Calculated properties

HfO2 with the monoclinic P21/c structure, Gd acceptors on 6.25% of the cation sublattice, O-site vacancies (1.56%) providing charge compensation, in-plane lattice fixed to the polar phase's (111) plane at +3% biaxial strain, most stable orientation of this phase, one Hf30Gd2O63 special quasirandom structure | r2SCAN (remark: not checked against measurements) | energy relative to the polar o-phase (Pca2_1) film: -41.2 meV per formula unit